{"formula": "ScAgGa", "sg": "P-62m", "xc": "PET-OMat-S (machine-learned potential)", "elastic stiffness constant C44 [GPa]": 53.13, "Poisson's ratio (Voigt–Reuss–Hill average)": 0.293, "polycrystalline P-wave velocity [km s⁻¹]": 4.542, "polycrystalline shear wave velocity [km s⁻¹]": 2.456, "elastic Debye temperature θD [K]": 307.3}
{"formula": "Ag3TeO3F3", "sg": "R3", "xc": "DFT-PBEsol", "elastic stiffness constant C44 [GPa]": 9.29, "Poisson's ratio (Voigt–Reuss–Hill average)": 0.424, "polycrystalline P-wave velocity [km s⁻¹]": 2.980, "polycrystalline shear wave velocity [km s⁻¹]": 1.080, "elastic Debye temperature θD [K]": 150.8}
{"formula": "MgCoFe2B", "sg": "P4/mmm", "xc": "DFT-PBEsol", "remark": "doubtful: the cell is unstable against strain in DFT", "elastic stiffness constant C44 [GPa]": 63.43, "Poisson's ratio (Voigt–Reuss–Hill average)": 0.283, "polycrystalline P-wave velocity [km s⁻¹]": 6.971, "polycrystalline shear wave velocity [km s⁻¹]": 3.837, "elastic Debye temperature θD [K]": 567.9}
{"formula": "FePtCu2", "sg": "I-4m2", "xc": "MACE-MPA-0 (machine-learned potential)", "elastic stiffness constant C44 [GPa]": 92.22, "Poisson's ratio (Voigt–Reuss–Hill average)": 0.342, "polycrystalline P-wave velocity [km s⁻¹]": 4.668, "polycrystalline shear wave velocity [km s⁻¹]": 2.286, "elastic Debye temperature θD [K]": 324.8}
{"formula": "Ti7Ru", "sg": "I4/mmm", "xc": "MACE-MPA-0 (machine-learned potential)", "elastic stiffness constant C44 [GPa]": 23.36, "Poisson's ratio (Voigt–Reuss–Hill average)": 0.402, "polycrystalline P-wave velocity [km s⁻¹]": 5.456, "polycrystalline shear wave velocity [km s⁻¹]": 2.211, "elastic Debye temperature θD [K]": 293.7}
{"formula": "BaBe2CdB2O6F2", "sg": "P-3", "xc": "PET-OMat-S (machine-learned potential)", "elastic stiffness constant C44 [GPa]": 33.79, "Poisson's ratio (Voigt–Reuss–Hill average)": 0.247, "polycrystalline P-wave velocity [km s⁻¹]": 5.796, "polycrystalline shear wave velocity [km s⁻¹]": 3.361, "elastic Debye temperature θD [K]": 495.1}
{"formula": "Au3PdSn3", "sg": "R-3", "xc": "PET-OMat-S (machine-learned potential)", "elastic stiffness constant C44 [GPa]": 9.74, "Poisson's ratio (Voigt–Reuss–Hill average)": 0.434, "polycrystalline P-wave velocity [km s⁻¹]": 2.528, "polycrystalline shear wave velocity [km s⁻¹]": 0.862, "elastic Debye temperature θD [K]": 102.0}
{"formula": "Ir3Pd2", "sg": "I4/mmm", "xc": "PET-OMat-S (machine-learned potential)", "elastic stiffness constant C44 [GPa]": 145.1, "Poisson's ratio (Voigt–Reuss–Hill average)": 0.292, "polycrystalline P-wave velocity [km s⁻¹]": 4.870, "polycrystalline shear wave velocity [km s⁻¹]": 2.639, "elastic Debye temperature θD [K]": 357.4}
{"formula": "CoPt3Ni4", "sg": "P4/mmm", "xc": "SevenNet-l3i5 (machine-learned potential)", "elastic stiffness constant C44 [GPa]": 117.5, "Poisson's ratio (Voigt–Reuss–Hill average)": 0.345, "polycrystalline P-wave velocity [km s⁻¹]": 4.713, "polycrystalline shear wave velocity [km s⁻¹]": 2.294, "elastic Debye temperature θD [K]": 328.5}
{"formula": "LaErAg2Si2", "sg": "P-3m1", "xc": "PET-OMat-S (machine-learned potential)", "elastic stiffness constant C44 [GPa]": 46.19, "Poisson's ratio (Voigt–Reuss–Hill average)": 0.266, "polycrystalline P-wave velocity [km s⁻¹]": 4.357, "polycrystalline shear wave velocity [km s⁻¹]": 2.459, "elastic Debye temperature θD [K]": 291.2}
{"formula": "RbFeF6", "sg": "R-3", "case": "on the lattice of KFeF6", "xc": "DFT-PBEsol", "elastic stiffness constant C44 [GPa]": 5.79, "max. atomic spin moment ms [μ_B]": 2.293, "Poisson's ratio (Voigt–Reuss–Hill average)": 0.312, "polycrystalline P-wave velocity [km s⁻¹]": 3.228, "polycrystalline shear wave velocity [km s⁻¹]": 1.687, "elastic Debye temperature θD [K]": 233.8}
{"formula": "Zr3N", "sg": "P6322", "xc": "DFT-PBEsol", "elastic stiffness constant C44 [GPa]": 64.06, "Poisson's ratio (Voigt–Reuss–Hill average)": 0.307, "polycrystalline P-wave velocity [km s⁻¹]": 5.808, "polycrystalline shear wave velocity [km s⁻¹]": 3.065, "elastic Debye temperature θD [K]": 391.1}
{"formula": "half-Heusler TiNiGe", "sg": "F-43m", "xc": "HSEsol", "elastic stiffness constant C44 [GPa]": 111.9, "Poisson's ratio (Voigt–Reuss–Hill average)": 0.261, "polycrystalline P-wave velocity [km s⁻¹]": 6.663, "polycrystalline shear wave velocity [km s⁻¹]": 3.790, "elastic Debye temperature θD [K]": 516.9}
{"formula": "Mg2YBiO6", "sg": "R3", "xc": "SevenNet-l3i5 (machine-learned potential)", "elastic stiffness constant C44 [GPa]": 66.16, "Poisson's ratio (Voigt–Reuss–Hill average)": 0.279, "polycrystalline P-wave velocity [km s⁻¹]": 5.958, "polycrystalline shear wave velocity [km s⁻¹]": 3.299, "elastic Debye temperature θD [K]": 468.9}
{"formula": "Pu2Rh2In", "sg": "P4/mbm", "xc": "PET-OMat-S (machine-learned potential)", "elastic stiffness constant C44 [GPa]": 29.83, "Poisson's ratio (Voigt–Reuss–Hill average)": 0.372, "polycrystalline P-wave velocity [km s⁻¹]": 3.257, "polycrystalline shear wave velocity [km s⁻¹]": 1.472, "elastic Debye temperature θD [K]": 179.0}
{"formula": "K2SrCdSb2", "sg": "P-4m2", "xc": "PET-OMAD-S (machine-learned potential)", "elastic stiffness constant C44 [GPa]": 8.17, "Poisson's ratio (Voigt–Reuss–Hill average)": 0.273, "polycrystalline P-wave velocity [km s⁻¹]": 2.911, "polycrystalline shear wave velocity [km s⁻¹]": 1.625, "elastic Debye temperature θD [K]": 163.9}
{"formula": "Nb2MnRu3", "sg": "P4/mmm", "xc": "PET-OMat-S (machine-learned potential)", "remark": "not the ground state", "elastic stiffness constant C44 [GPa]": 77.26, "Poisson's ratio (Voigt–Reuss–Hill average)": 0.334, "polycrystalline P-wave velocity [km s⁻¹]": 5.596, "polycrystalline shear wave velocity [km s⁻¹]": 2.793, "elastic Debye temperature θD [K]": 374.5}
{"formula": "SnSi7", "sg": "P-4m2", "xc": "GFN1-xTB (tight binding)", "elastic stiffness constant C44 [GPa]": 44.95, "Poisson's ratio (Voigt–Reuss–Hill average)": 0.296, "HV (empirical estimate) [GPa]": 5.817, "polycrystalline P-wave velocity [km s⁻¹]": 6.840, "polycrystalline shear wave velocity [km s⁻¹]": 3.682, "elastic Debye temperature θD [K]": 430.1}
{"formula": "GdOH", "sg": "R-3m", "xc": "DFT-PBEsol", "elastic stiffness constant C44 [GPa]": 53.92, "max. atomic spin moment ms [μ_B]": 6.776, "Poisson's ratio (Voigt–Reuss–Hill average)": 0.278, "polycrystalline P-wave velocity [km s⁻¹]": 5.013, "polycrystalline shear wave velocity [km s⁻¹]": 2.779, "elastic Debye temperature θD [K]": 392.4}
{"formula": "GeHfO3", "sg": "R3m", "xc": "MACE-MPA-0 (machine-learned potential)", "elastic stiffness constant C44 [GPa]": 40.26, "Poisson's ratio (Voigt–Reuss–Hill average)": 0.316, "polycrystalline P-wave velocity [km s⁻¹]": 5.182, "polycrystalline shear wave velocity [km s⁻¹]": 2.689, "elastic Debye temperature θD [K]": 367.0}
{"formula": "RuAuP", "sg": "F-43m", "xc": "DFT-r2SCAN", "elastic stiffness constant C44 [GPa]": 28.80, "Poisson's ratio (Voigt–Reuss–Hill average)": 0.414, "polycrystalline P-wave velocity [km s⁻¹]": 4.543, "polycrystalline shear wave velocity [km s⁻¹]": 1.742, "elastic Debye temperature θD [K]": 236.3}
{"formula": "TaMnAl2", "sg": "P4/mmm", "case": "at the lattice parameters of VMnAl2", "xc": "PET-OMat-S (machine-learned potential)", "elastic stiffness constant C44 [GPa]": 138.5, "Poisson's ratio (Voigt–Reuss–Hill average)": 0.314, "polycrystalline P-wave velocity [km s⁻¹]": 5.595, "polycrystalline shear wave velocity [km s⁻¹]": 2.913, "elastic Debye temperature θD [K]": 404.5}
{"formula": "Ti2WSi3C6", "sg": "P3m1", "xc": "PET-OMat-S (machine-learned potential)", "elastic stiffness constant C44 [GPa]": 40.16, "Poisson's ratio (Voigt–Reuss–Hill average)": 0.334, "polycrystalline P-wave velocity [km s⁻¹]": 7.419, "polycrystalline shear wave velocity [km s⁻¹]": 3.707, "elastic Debye temperature θD [K]": 543.3}
{"formula": "Ba3V2O6", "sg": "I4/mmm", "xc": "MACE-MPA-0 (machine-learned potential)", "elastic stiffness constant C44 [GPa]": 35.17, "Poisson's ratio (Voigt–Reuss–Hill average)": 0.315}
{"formula": "SrZrSb2", "sg": "R-3m", "xc": "PET-OMAD-S (machine-learned potential)", "elastic stiffness constant C44 [GPa]": 46.83, "Poisson's ratio (Voigt–Reuss–Hill average)": 0.280, "polycrystalline P-wave velocity [km s⁻¹]": 3.970, "polycrystalline shear wave velocity [km s⁻¹]": 2.193, "elastic Debye temperature θD [K]": 236.3}
{"formula": "CuAlS2", "sg": "P42/m", "case": "on the lattice of CuAlSe2", "xc": "PET-OMat-S (machine-learned potential)", "elastic stiffness constant C44 [GPa]": 5.15, "Poisson's ratio (Voigt–Reuss–Hill average)": 0.037, "polycrystalline P-wave velocity [km s⁻¹]": 2.449, "polycrystalline shear wave velocity [km s⁻¹]": 1.698, "elastic Debye temperature θD [K]": 182.0}
{"formula": "Hf4CuAu3Ge8", "sg": "I-42m", "xc": "PET-OMat-S (machine-learned potential)", "elastic stiffness constant C44 [GPa]": 57.59, "Poisson's ratio (Voigt–Reuss–Hill average)": 0.308, "polycrystalline P-wave velocity [km s⁻¹]": 3.914, "polycrystalline shear wave velocity [km s⁻¹]": 2.060, "elastic Debye temperature θD [K]": 262.9}
{"formula": "Fe9Co2Ni", "sg": "P4/mmm", "xc": "SevenNet-0 (machine-learned potential)", "elastic stiffness constant C44 [GPa]": 101.5, "Poisson's ratio (Voigt–Reuss–Hill average)": 0.397, "polycrystalline P-wave velocity [km s⁻¹]": 5.747, "polycrystalline shear wave velocity [km s⁻¹]": 2.379, "elastic Debye temperature θD [K]": 353.8}
{"formula": "In4NP3", "sg": "P3m1", "xc": "DFT-r2SCAN", "elastic stiffness constant C44 [GPa]": 28.72, "Poisson's ratio (Voigt–Reuss–Hill average)": 0.308, "HV (empirical estimate) [GPa]": 5.027, "polycrystalline P-wave velocity [km s⁻¹]": 4.856, "polycrystalline shear wave velocity [km s⁻¹]": 2.557, "elastic Debye temperature θD [K]": 298.9}
{"formula": "CaSnCl6", "sg": "P312", "xc": "MACE-MPA-0 (machine-learned potential)", "elastic stiffness constant C44 [GPa]": 12.00, "Poisson's ratio (Voigt–Reuss–Hill average)": 0.272, "polycrystalline P-wave velocity [km s⁻¹]": 3.337, "polycrystalline shear wave velocity [km s⁻¹]": 1.868, "elastic Debye temperature θD [K]": 203.9}
{"formula": "CoAgSn6", "sg": "R-3", "xc": "PET-OMat-S (machine-learned potential)", "elastic stiffness constant C44 [GPa]": 21.05, "Poisson's ratio (Voigt–Reuss–Hill average)": 0.363, "polycrystalline P-wave velocity [km s⁻¹]": 3.062, "polycrystalline shear wave velocity [km s⁻¹]": 1.419, "elastic Debye temperature θD [K]": 163.2}
{"formula": "Zr3TiC2Sn2", "sg": "P3m1", "xc": "PET-OMAD-S (machine-learned potential)", "elastic stiffness constant C44 [GPa]": 83.04, "Poisson's ratio (Voigt–Reuss–Hill average)": 0.241, "polycrystalline P-wave velocity [km s⁻¹]": 5.638, "polycrystalline shear wave velocity [km s⁻¹]": 3.293, "elastic Debye temperature θD [K]": 424.4}